Task: estimate the r2SCAN result for calcium copper ruthenate(110) [Im-3] (outermost layer half a plane of O, subsurface 2 O and O).
Answer: WF 5.92 eV

Q: What does r2SCAN give for Mg migration by the interstitial mechanism in BeO [P63mc] (wurtzite, charge +2) (remark: In r2SCAN a form with the displaced host atom further from the guest, or the host further rearranged, lies up to 0.2 eV below the lowest compact form)?
A: The energy barrier for migration within the (0 0 1) plane is 1.03 eV and the upper-bound migration barrier for 3D percolation is 1.50 eV.

Q: What does r2SCAN+rVV10 give for the (01-1) surface of Nb2S9 [P-1] (ending in 3 S over S, from the bulk band edges)?
A: The ionization energy is 5.23 eV.

Q: What does r2SCAN+rVV10 with HSE06 band edges give for H at an interstitial site (H_{i}) in ordered Cd0.5Zn0.5Se [Cm] (in the growth that favours it most)?
A: The midgap formation energy is 1.74 eV.

Task: estimate the DD-RSH-CAM result for H at an interstitial site (H_{i}) in RbPaS3 [Pm-3m].
Answer: (0/+1) CTL above the VBM 1.35 eV and (0/+1) CTL below the CBM 0.94 eV

Q: What does r2SCAN give for a dilute Al solute in Ti7VN8 [Fm-3m] (remark: it replaces Ti)?
A: The solution energy E_sol at solute saturation is 0.80 eV and the relaxation volume ΔV_rel is -1.9 Å³ per solute atom.

Task: estimate the r2SCAN+rVV10 result for C5H3ClCuN2O2 [Pc].
Answer: layer thickness between outermost atomic planes 9.78 Å, center-to-center distance between adjacent layers in the bulk 10.37 Å and shortest interlayer contact 2.27 Å

Q: What does r2SCAN+U give for the (001) surface of Sr3Fe2WO9 [C2/m] (ending in half a plane of Fe2O2 over O)?
A: The calculated surface gap is 1.23 eV.

Task: estimate the r2SCAN result for MnCo2Ga3(001) [P4/mmm] (outermost layer half a plane of Mn, subsurface Ga).
Answer: surface formation energy 1.53 J m-2

Q: What does r2SCAN+rVV10 give for Ta3TeI7 [P6_3mc]?
A: The layer exfoliation energy is 17.9 meV Å⁻², the energy per atom required to isolate a layer from the bulk is 82 meV per atom, the vacuum potential jump across the isolated layer is 0.72 eV and the layer thickness between outermost atomic planes is 3.98 Å.

Q: What does r2SCAN give for CsCl-type YRh(110) (outermost layer YRh, subsurface YRh)?
A: The average surface stress (fxx + fyy)/2 (positive in tension) is 2.4 N/m.

Q: What does r2SCAN give for Y5Rh2In4(100) [Pbam] (outermost layer Y, subsurface In, Rh, Y, Rh, In, Y, In and Y and, on the other side, outermost layer In, subsurface 2 Y)?
A: The mean surface energy γ is 1.24 J m-2 and the average tensile surface stress (τ11 + τ22)/2 is 0.5 N/m.

Q: What does r2SCAN give for a neutral Ru monovacancy (V_{Ru}) in Ca4Ru2O9 [P2_1/c] (site 4e at 0.17 0.5 0.17, Ru-rich)?
A: The formation energy E_f is 7.66 eV.

Task: estimate the r2SCAN with HSE06 band edges result for interstitial Y in YF3 [P63/m].
Answer: (+2/+3) CTL above the VBM 7.87 eV, (+2/+3) CTL below the CBM 2.56 eV, (+1/+2) CTL above the VBM 8.15 eV, (+1/+2) CTL below the CBM 2.28 eV, (0/+1) CTL above the VBM 8.21 eV and (0/+1) CTL below the CBM 2.22 eV

Task: estimate the r2SCAN result for GeMoO4(110) [I4_1md] (outermost layer half a plane of O, subsurface half a plane of O and GeMo).
Answer: O surface-atom displacement along the outward normal, referenced to the slab center 0.27 Å

Task: estimate the r2SCAN result for CuNb2O6 [Pbcn].
Answer: Nb–O nearest-neighbor distance 1.79 Å and Cu–O nearest-neighbor distance 1.94 Å